Computed values

According to DFT-PBEsol, TaAu in P4/nmm, No. 129 (remark: doubtful) has a DOS within ~0.2 eV of E$_{F}$ of 0.769 states/eV per atom. At the r2SCAN+SOC level, V$_{8}$Ir in I4/mmm, No. 139 shows a DOS within ~0.2 eV of E$_{F}$ of 1.074 states/eV per atom. According to DFT (LDA), NbTi$_{2}$Ru$_{3}$ in P4/mmm, No. 123 has a DOS within ~0.2 eV of E$_{F}$ of 0.648 states/eV per atom. According to N12, VMoP$_{2}$ in Pmc2$_{1}$, No. 26 has a DOS within ~0.2 eV of E$_{F}$ of 0.596 states/eV per atom. At the DFT-r2SCAN level, NbNi$_{5}$ in Cmmm, No. 65 (remark: doubtful: the average over energy may be far from the value at the Fermi level itself, and can even change the other way) shows a DOS within ~0.2 eV of E$_{F}$ of 0.835 states/eV per atom. According to DFT (LDA), AlInS$_{2}$ in R$\bar{3}$m, No. 166 has a DOS within ~0.2 eV of E$_{F}$ of 0.096 states/eV per atom. According to r2SCAN+SOC, LaNi$_{2}$Mg in R$\bar{3}$m, No. 166 (constrained to the LaNi$_{2}$In lattice) has a DOS within ~0.2 eV of E$_{F}$ of 0.614 states/eV per atom and a mean magnitude of the group velocity on the Fermi surface of 3.523 10⁵ m/s. According to DFT-HSE06, omega-phase Ti has a DOS within ~0.2 eV of E$_{F}$ of 0.469 states/eV per atom and a mean magnitude of the group velocity on the Fermi surface of 2.275 10⁵ m/s. At the DFT-r2SCAN level, Nb$_{4}$Se$_{3}$S in P$\bar{6}$m2, No. 187 (at p = 10 GPa) (remark: doubtful: the average over energy may be far from the value at the Fermi level itself, and can even change the other way) shows a DOS within ~0.2 eV of E$_{F}$ of 0.477 states/eV per atom. According to DFT-PBEsol, RhAg$_{2}$ in I4/mmm, No. 139 has a DOS within ~0.2 eV of E$_{F}$ of 0.994 states/eV per atom, a mean magnitude of the group velocity on the Fermi surface of 3.595 10⁵ m/s, a spin polarization around the Fermi energy of -19.72 %, an arithmetic mean of the Voigt and Reuss shear moduli of 52.05 GPa, a Young's modulus (Voigt–Reuss–Hill average) of 140.9 GPa and a single-crystal elastic constant C11 of 252.8 GPa. At the r2SCAN+rVV10 level, V$_{3}$Fe in Pm$\bar{3}$n, No. 223 ((001) biaxial strain, ε = -2.25%) shows a DOS within ~0.2 eV of E$_{F}$ of 0.744 states/eV per atom, a strain energy per atom of 20.19 meV atom⁻¹ and an average in-plane normal stress (+ tensile, − compressive) of -12.26 GPa. According to LDA (VWN), Ni$_{5}$Ag in P4/mmm, No. 123 (constrained to the Pd$_{5}$Ag lattice) (remark: doubtful: a control may not isolate what it is meant to, or may not be quite as described) has a DOS within ~0.2 eV of E$_{F}$ of 1.797 states/eV per atom, a spin polarization around the Fermi energy of -78.19 % and a maximum spin magnetic moment on a single atom of 0.711 μB.